transition-state theory on HSE06-D3(BJ)//r2SCAN+rVV10 run on (101) face of α-cristobalite (SiO2) bearing 4.9 single silanols (≡Si–OH) per square nanometre, reaction O-SiH2(NHtBu)* + H2O2 → O-SiH(NHtBu)(OH)* + H2O (oxidant's insertion; following O-H* + SiH2(NHtBu)2 → O-SiH2(NHtBu)* + tBuNH2; the grafted Si is bonded to one O of the surface), 1.63 nm² supercell (remark: not checked against measurements) finished: log10 of the first-order rate constant in s⁻¹ for barrier crossing from the adsorbed state at 300 °C = -1.7, log10 of the first-order rate constant in s⁻¹ for barrier crossing from the adsorbed state at 400 °C = 0.3